compound	symmetry	method	remark	formation energy per atom [eV per atom]
SrCo$_{2}$Sn$_{2}$	I4/mmm	RPA@r2SCAN	-	-0.2
Ca4N2HI	R-3m	MS-B86bl	-	-0.9
HfTi$_{2}$S$_{5}$Se	P3m1	optPBE-vdW	-	-1.5
Nb3Ru4Al	Cmmm	SevenNet-0 (machine-learned potential)	doubtful: it relaxed to a cell whose proportions differ from the given one's by over 8%	-0.4